First-principles data

| Crystal | Symmetry | Theory | ⟨d⟩ from the V site to its 12 NNs [Å] |
|---|---|---|---|
| NbV3Pd8 | C2/m | GGA-PBEsol | 2.708 |